crystal	space group	functional	result
Na3Ni2PtO6	C2/m	r2SCAN+U	atomic volume 10.5 Å³/atom
RbSi2BO6	P212121	r2SCAN with spin–orbit coupling	valence-band spin splitting 0.00 meV; spin splitting of the conduction band 0.00 meV
Sc7AsS5	Cmcm, #63	DFT-r2SCAN	principal component of the electric field gradient at the arsenic site 9.07 ×10²¹ V/m²; quadrupole asymmetry parameter for arsenic 0.73; absolute value of eQV_zz/h at the arsenic nucleus 68.2 MHz; As NQR frequency ν_NQR (highest line) 37.0 MHz
intermetallic Na3Sr	Immm, #71	DFT-r2SCAN	atomic volume 43.2 Å³/atom